Formula	Space group	Method	Result
tetragonal RbZn₂AsTe	P4/mmm	HSE06 with spin-orbit coupling	CBM spin splitting (HSE06) 0.000 meV; HSE06 band-gap energy (SOC included) 1.45 eV; VBM spin splitting (HSE06) 0.000 meV; Rashba parameter at the conduction band minimum (HSE06) 0.00 eV Å; HSE06 valence-band-edge Rashba constant 0.00 eV Å; HSE06+SOC band gap indirectness (E_dir − Eg) 0.00 eV
Pt3Sn2Se6	P3m1	HSE06 with spin-orbit coupling	CBM spin splitting (HSE06) 27 meV; HSE06 band-gap energy (SOC included) 0.94 eV; VBM spin splitting (HSE06) 58 meV; HSE06+SOC band gap indirectness (E_dir − Eg) 0.00 eV; valley splitting at the valence band maximum (HSE06) 58 meV